DFT results

Crystal & Space group & Method & Computed band gap E$_{g}$ [eV] \\
\hline
C13H9NO6 & P-1 & hybrid DFT (HSE06) & 3.0 \\
Cd3AsIBr2 & Pm & hybrid DFT (HSE06) & 1.7 \\
KBa2LaF8 & I-4m2 & hybrid DFT (HSE06) & 8.9 \\
Sr3Hf2TiO9 & P-3m1 & hybrid DFT (HSE06) & 4.3 \\
lithium cadmium borate & P-1 & hybrid DFT (HSE06) & 4.3 \\
Bi$_{7}$Ta$_{3}$O$_{18}$ & P1 & hybrid DFT (HSE06) & 3.7 \\
Ca3BN3 & P4/mmm & hybrid DFT (HSE06) & 1.3 \\
Ca$_{3}$Mg$_{4}$In$_{4}$ & Immm & DFT (r2SCAN) & 0.0 \\
CdGaBr$_{5}$ & C2/c & hybrid DFT (HSE06) & 3.0 \\
Mg3VO4 & P2/c & hybrid DFT (HSE06) & 3.4 \\
Sr$_{2}$SeF$_{2}$ & I4/mmm & DFT (r2SCAN) & 3.6 \\
PdP$_{3}$O$_{9}$ & P-1 & hybrid DFT (HSE06) & 2.6 \\